- La6SnAs2Se3 (C2/m): r2SCAN+rVV10 formation energy from the elements -1.93 eV atom⁻¹
- K3Hg2ZnF9 (P-3m1): r2SCAN formation energy from the elements -2.36 eV atom⁻¹
- K8OI3Cl3 (R-3m): r2SCAN+rVV10 Cl 3p electron count per atom (filled states) 5.8, mean energy of the filled chlorine 3p states measured from the valence band edge -3.48 eV
- Y6SbAs2Te3 (C2/m): r2SCAN+rVV10 46 component of the elastic stiffness tensor in Voigt notation -10.0 GPa
- C16H14N2O4 (P-1): r2SCAN+rVV10 shifted to the HSE06 gap RI at 589 nm (52° from the c axis) 1.53, principal refractive index at 589 nm (36° from a) 1.90, refractive index n at 25° from [010] (λ = 589 nm) 2.31
- YCo3O6 (C2/m): r2SCAN+U pressure derivative of the band gap 9.6 meV/GPa, calculated hydrostatic deformation potential of the gap (dE_g/dlnV) -1.63 eV, calculated direct-gap volume deformation potential a_V -1.25 eV, incompressibility K 169 GPa
- MnRuIr2 (I4/mmm): r2SCAN interband part of Im ε(ω) at a photon energy of 0.5 eV 110, interband part of Im ε(ω) at a photon energy of 0.75 eV 72, interband part of Im ε(ω) at a photon energy of 1 eV 61, interband part of Im ε(ω) at a photon energy of 1.25 eV 56, interband part of Im ε(ω) at a photon energy of 1.5 eV 55, interband part of Im ε(ω) at a photon energy of 2 eV 46
- C7H6N2S (P21/m): r2SCAN+rVV10 formation energy from the elements -0.05 eV atom⁻¹